HfTiN₂ (hafnium titanium nitride) [P4/mmm]
functional: GGA-PBE
atomic volume: 10.8 A^3/atom